DFT results

compound, space group, system, functional, remark, surface formation energy [J/m^2]
NbZrCGe(11-20) slab, "P-3m1, trigonal", 4.9 Å thick film, PET-OMat-S (machine-learned potential), -, 2.04
Mn3Sn, P63/mmc, "(10-10) surface, 13.9 Å film", HSE06, doubtful: it includes the strain energy of another functional's geometry, 0.99
Al3RhIr2Hf3(10-10) slab, "P-62m, hexagonal", 18.6 Å thick film, HISS, doubtful: it includes the strain energy of another functional's geometry, 2.53
ordered Zr0.5Ti0.5Mn2(10-10) slab, "P-3m1, trigonal", 8.3 Å thick film, PBEsol, -, 2.83
Ga2Ti3N(0 0 1) slab, "P4_132, cubic", 6.8 Å thick film, HSE06, doubtful: it includes the strain energy of another functional's geometry, 2.16
RhLiKF6(11-20) slab, "P312, trigonal", 10.5 Å thick film, r2SCAN+D3(BJ), doubtful: it includes the strain energy of another functional's geometry, 0.92
BiF3(0001) slab, "P-3c1, trigonal", 7.2 Å thick film, HISS, doubtful: it includes the strain energy of another functional's geometry, 0.33
Mo9Ta2(0 0 1) slab, "P-1, triclinic", 13.6 Å thick film, r2SCAN+SOC, doubtful: it includes the strain energy of another functional's geometry, 3.61
Sn2CaTe3(11-20) slab, "P-3m1, trigonal", 6.7 Å thick film, HSE06, -, 0.48
RhRu5(10-10) slab, "R32, rhombohedral", 4.0 Å thick film, r2SCAN+D3(BJ), doubtful: it includes the strain energy of another functional's geometry, 3.67
In4Ag(1 0 0) slab, "I4/m, tetragonal", 6.9 Å thick film, WC, doubtful: it includes the strain energy of another functional's geometry, 0.43
Ag2H2F5(0 1 0) slab, "Immm, orthorhombic", 7.2 Å thick film, HSE06, doubtful: it includes the strain energy of another functional's geometry, 0.11
ordered Ga0.75Al0.25P0.5Sb0.5(11-20) slab, "P3m1, trigonal", 8.2 Å thick film, PBEsol, -, 0.46
HfSnSe2Te2, C2/m, "(100) surface, 6.2 Å film", r2SCAN, doubtful: it includes the strain energy of another functional's geometry, -0.02
BiLi2RbCl6(11-20) slab, "R-3, rhombohedral", 13.1 Å thick film, BLYP+D3(BJ), doubtful: it includes the strain energy of another functional's geometry, 0.37
GaZnMg(11-20) slab, "P-6m2, hexagonal", 13.0 Å thick film, r2SCAN+D3(BJ), -, 1.11
In2MgSr8(0 1 0) slab, "Immm, orthorhombic", 9.6 Å thick film, PBEsol, -, 0.49
Ga2ZnAu2La(11-20) slab, "P-3m1, trigonal", 6.6 Å thick film, PET-MAD-S 1.6 (machine-learned potential), -, 1.03
Y6CSe5(0 1 0) slab, "C2/m, monoclinic", 5.9 Å thick film, r2SCAN+SOC, doubtful: it includes the strain energy of another functional's geometry, 0.89
Pd8Al2Sb, C2/m, "(100) surface, 13.2 Å film", r2SCAN+SOC, doubtful: it includes the strain energy of another functional's geometry, 1.64
PtCoW(1 1 0) slab, "Imm2, orthorhombic", 10.9 Å thick film, HSE06, doubtful: it includes the strain energy of another functional's geometry, 2.53
Y2Sb, P4/nmm, "(001) surface, 8.4 Å film", PET-MAD-S 1.6 (machine-learned potential), -, 0.81
PdCs2Te2(0 1 0) slab, "Immm, orthorhombic", 12.3 Å thick film, PBEsol, -, 0.33
GeSiC(0 1 0) slab, "Cm, monoclinic", 9.9 Å thick film, r2SCAN, "doubtful: the cells may differ in a second way, such as a distortion that only some of them made, so their differences needn't come from the stated change", 1.19